[r2SCAN] orthorhombic Ca2US4 (calcium uranium sulfide) [Pbam]: minimum uranium–sulfur bond distance d_min = 2.67 Å, minimum calcium–sulfur bond distance d_min = 2.86 Å